Simulation summary

* MoCl$_{5}$* → MoCl$_{4}$* + Cl* over Si-terminated tetragonal MoSi$_{2}$(112) in the presence of 6.5 CH$_{3}$ per nm², periodic surface cell of 1.24 square nanometres: RPBE//rev-vdW-DF2 (remark: the surface itself rearranges; includes a transfer of charge that depends on the cell, and is probably overstated; it may split as it lands; the layer has a lower arrangement that the search missed; may include a further rebuilding of the surface) E$_{TS}$ − E$_{IS}$, with the adsorbed reactant as initial state 0.73 eV
* the reaction WCl6* → WCl5* + Cl* on Si-terminated tetragonal WSi2(112) precovered with 14.5 Si per nm², 1.24 nm² cell: rev-vdW-DF2 (remark: this method missed its lab check on clean surfaces' barriers; the layer rearranges into a lower form than its reference; an adsorbed state may be short-lived; the search may have missed a lower arrangement of the layer) E$_{TS}$ − E$_{IS}$, with the adsorbed reactant as initial state 0.07 eV
* reaction Ni(tmeda)Cl2* → Ni(CH3N(CH3)CH2CHN(CH3)CH3)Cl2* + H* on Al/Ni-terminated NiAl(110) precovered with 7.3 CH3 per nm², 1.64 nm² cell, tmeda: tetramethylethylenediamine: RPBE//rev-vdW-DF2 (remark: may be bound too weakly, as this method favours another spin; the reactant is unbound in this method, so this means little) E$_{TS}$ − E$_{IS}$, with the adsorbed reactant as initial state 2.83 eV
* the reaction AlH3(N(CH3)3)* → AlH3* + N(CH3)3* on Al-terminated γ-TiAl(110) precovered with 8.8 Cl per nm², 1.37 nm² cell: r2SCAN+rVV10//rev-vdW-DF2 (remark: the same calculation in rev-vdW-DF2 missed its lab check on clean surfaces' barriers; the surface itself rearranges; the layer rearranges into a lower form than its reference; an adsorbed state may be short-lived; it may split as it lands; the layer has a lower arrangement that the search missed; counts from the reactant's rearranged layer; the search may have missed a lower arrangement of the layer; may include a further rebuilding of the surface; the layer is metastable; only an estimate, as no saddle converged; the slab's lower magnetic state isn't used) E$_{TS}$ − E$_{IS}$, with the adsorbed reactant as initial state 1.16 eV
* the reaction Ru(CH2CHCH2)2(cod)* → Ru(CH2CHCH2)(CH2CCH2)(cod)* + H* on Ru(0001) precovered with 7.5 O per nm², 1.59 nm² cell, cod: 1,5-cyclooctadiene: rev-vdW-DF2 (remark: this method missed its lab check on clean surfaces' barriers) E$_{TS}$ − E$_{IS}$, with the adsorbed reactant as initial state 0.97 eV
* dissociation of adsorbed cyclo[C(CH$_{3}$)(NCH$_{3}$)N(CH$_{3}$)SiH] into adsorbed cyclo[C(CH$_{3}$)(NCH$_{3}$)N(CH$_{3}$)Si] and adsorbed H on the Ni/Si-terminated NiSi(010) slab (axis convention b < a < c): rev-vdW-DF2 (remark: this method missed its lab check; only an estimate, as no saddle converged) E$_{TS}$ − E$_{IS}$, with the adsorbed reactant as initial state 0.13 eV
* reaction SiH$_{3}$CH$_{3}$* → SiH$_{2}$CH$_{3}$* + H* on Si-terminated Mo$_{3}$Si(110) precovered with 3.7 PF$_{3}$ per nm², periodic surface cell of 1.35 square nanometres: rev-vdW-DF2 (remark: this method missed its lab check on clean surfaces' barriers; the layer rearranges into a higher form than its reference, and a lower one may exist; the saddle has no imaginary mode on a rigid slab) E$_{TS}$ − E$_{IS}$, with the adsorbed reactant as initial state 0.11 eV, reverse reaction barrier with respect to separately adsorbed products 0.18 eV
* the reaction CH3CHNCH3* → CH3CNCH3* + H* on Al/Cu-terminated θ-CuAl2(101): RPBE//rev-vdW-DF2 E$_{TS}$ − E$_{IS}$, with the adsorbed reactant as initial state 0.78 eV, saddle-point energy with respect to the gaseous reactant 0.50 eV
* the reaction AlH(iPr-amd)* → AlH* + iPr-amd* on Al-terminated Ni2Al3(10-11), iPr-amd: N,N'-diisopropylacetamidinate: rev-vdW-DF2 (remark: this method missed its lab check) E$_{TS}$ − E$_{IS}$, with the adsorbed reactant as initial state 1.27 eV
* Rh(hfac)(CO)$_{2}$* → Rh(hfac)(CO)* + CO* on Rh(211) at 11.2 B per nm² precoverage, 1.78 nm² cell, hfac: hexafluoroacetylacetonate: RPBE//rev-vdW-DF2 E$_{TS}$ − E$_{IS}$, with the adsorbed reactant as initial state 0.08 eV, saddle-point energy with respect to the gaseous reactant -0.47 eV
* the reaction C2* → 2 C* on Ir(100): rev-vdW-DF2 (remark: this method missed its lab check) E$_{TS}$ − E$_{IS}$, with the adsorbed reactant as initial state 1.16 eV
* decomposition of ScCl$_{3}$* to ScCl$_{2}$* + Cl* over Al/Sc-terminated Al$_{3}$Sc(111) in the presence of coadsorbed C$_{2}$H$_{5}$ (5.2 nm⁻²), periodic surface cell of 1.16 square nanometres: rev-vdW-DF2 (remark: this method missed its lab check on clean surfaces' barriers; the saddle has no imaginary mode on a rigid slab; the layer rearranges into a higher form than its reference, and a lower one may exist; getting through the layer probably has a higher barrier) E$_{TS}$ − E$_{IS}$, with the adsorbed reactant as initial state 0.62 eV, saddle-point energy with respect to the gaseous reactant -0.62 eV
* the reaction Al(CH3CH(CH2)CH3)(EtCp)* → Al(CH3CH(CH2)CH3)* + (EtCp)* on Al/Ru-terminated RuAl(110): RPBE//rev-vdW-DF2 (remark: an adsorbate's ring lies on the surface, and has nearly left its metal) E$_{TS}$ − E$_{IS}$, with the adsorbed reactant as initial state 0.02 eV
* SiH$_{2}$Cl$_{2}$(ad) → SiH$_{2}$Cl(ad) + Cl(ad) on Co/Si-terminated CoSi(100) precovered with 13.7 × 10¹⁴ Si atoms/cm², periodic surface cell of 1.17 square nanometres: optB88-vdW//rev-vdW-DF2 (remark: the same calculation in rev-vdW-DF2 missed its lab check on clean surfaces' barriers) E$_{TS}$ − E$_{IS}$, with the adsorbed reactant as initial state 0.68 eV, reverse reaction barrier with respect to separately adsorbed products 1.74 eV, saddle-point energy with respect to the gaseous reactant 0.18 eV
* cleavage of Si$_{2}$H$_{6}$* to 2 SiH$_{3}$* on Si-terminated C54-TiSi$_{2}$(111) at 1.7 C$_{6}$H$_{6}$ nm⁻² precoverage, periodic surface cell of 1.82 square nanometres: rev-vdW-DF2 (remark: this method missed its lab check on clean surfaces' barriers; an adsorbed state may be short-lived; it may split as it lands; the saddle is mainly another motion than the bond's breaking; further bonds break past the saddle) E$_{TS}$ − E$_{IS}$, with the adsorbed reactant as initial state 0.15 eV
* the reaction Mo((CH3)3CN)2(N(CH3)2)2* → Mo((CH3)3CN)2(N(CH3)2)* + N(CH3)2* on Mo(321) precovered with 16.2 B per nm², 1.67 nm² cell: optB88-vdW//rev-vdW-DF2 (remark: the same calculation in rev-vdW-DF2 missed its lab check on clean surfaces' barriers; an adsorbed state may be short-lived) E$_{TS}$ − E$_{IS}$, with the adsorbed reactant as initial state 0.20 eV
* the reaction Al(CH3)2Cl* → Al(CH3)Cl* + CH3* on Al/Ir-terminated IrAl(110) precovered with 7.8 CH3 per nm², 1.02 nm² cell: RPBE//rev-vdW-DF2 (remark: the barrier may be too high, as the path starts above the reactants' lowest state; a structure isn't fully relaxed; the reactant is unbound in this method, so this means little) E$_{TS}$ − E$_{IS}$, with the adsorbed reactant as initial state 3.24 eV
* reaction HfCp(NH)Cl2* → HfCp(NH)Cl* + Cl* on Hf/N-terminated HfN(100): RPBE//rev-vdW-DF2 E$_{TS}$ − E$_{IS}$, with the adsorbed reactant as initial state 0.07 eV
* reaction Ta(Cp)* → Ta* + (Cp)* on Si-terminated TaSi2(10-12) precovered with 15.7 Si per nm², periodic surface cell of 1.53 square nanometres: optB88-vdW//rev-vdW-DF2 (remark: the same calculation in rev-vdW-DF2 missed its lab check on clean surfaces' barriers; the surface itself rearranges; the layer has a lower arrangement that the search missed; the layer is metastable; DFT didn't follow the whole path) E$_{TS}$ − E$_{IS}$, with the adsorbed reactant as initial state 3.15 eV